Bi2Sb4SeTe8 (C2/m), 2D sheet, 1 layer by HSEsol => IP 5.34 eV
Li2BaSiTe4(100) slab (I-42m), 11.2 Å film by HSE06 => surface energy σ 0.28 J/m²
BaAu2Sn (R-3m), Cd substitutional on Au, 1 in 16 by r2SCAN+SOC (remark: doubtful: it includes the strain energy of another functional's geometry) => energy of substitution 0.42 eV
ZrTaNb2 (P4/mmm), W substitutional on Nb, 12.5% W by r²SCAN => density of states within about 0.4 eV of the Fermi energy 1.392 states/eV per atom
ScPdP (P31m), Pt substitutional on Pd, 1 in 9 by PET-OMat-S (machine-learned potential) => energy of substitution -0.02 eV
Ba2Bi2O2Se3 (C2/m), Ge substituting for Bi, 1 in 6 by HSE06 => calculated largest energy gap near the Fermi level 1.448 eV, calculated E_LUMO − E_HOMO 0.000 eV
Au7Ag6 (R-3m) by r²SCAN => density of states within about 0.4 eV of the Fermi energy 0.256 states/eV per atom
ordered AlAs0.4Sb0.6 (R3m) by LDA => reciprocal of the direction-averaged inverse hole effective mass 0.212 mₑ